Calculated properties

| Crystal | Symmetry | Theory | E_form [eV atom⁻¹] |
|---|---|---|---|
| Al4SiO8 | C2/m | DFT (r2SCAN) | -3.19 |
| Cr2TiTe4 | C2/m | r2SCAN+rVV10 | -0.61 |